indium at the coincidence interface joining Ru(0001) to β-Si3N4(0001), one solute per 1.58 nm² of interface, lattice-matched at 25:3 surface cells with a 30° twist, mismatch strain of 2.6% and 2.6% taken up by Si3N4 by r2SCAN (remark: not checked against measurements; an idealized interface, with no sites tried inside the Si3N4; may not be fully relaxed; the fracture surfaces are metastable) → free-surface segregation energy of a solute from a substitutional site in bulk Ru to the Ru fracture surface (negative if bound) -2.66 eV
V at the Ru(0001)/TiN(111) coincidence interface with Ti-terminated TiN, one solute per 1.01 nm² of interface, lattice-matched at 16:13 surface cells with a 13.9° twist, mismatch strain of 0.3% and 0.3% taken up by TiN by r2SCAN (remark: not checked against measurements; an idealized interface, with no sites tried inside the TiN; the conductor would break within itself first) → free-surface segregation energy of a solute from a substitutional site in bulk Ru to the Ru fracture surface (negative if bound) -0.59 eV